First-principles data

Within HSE06 (VASP, free layers: 2, k points: 12, layers: 4), a -4.8%-strained aluminum (111) surface with adsorbed O atoms is found to have a O adsorption energy from 1/2 to 1 ML of -4.52 eV.

oxygen adsorbed on a single atomic layer of platinum on palladium (111) subjected to +2% strain was studied in HSE06 (VASP, free layers: 2, layers: 4), where its O adsorption energy from 1/2 to 1 ML equals 0.65 eV.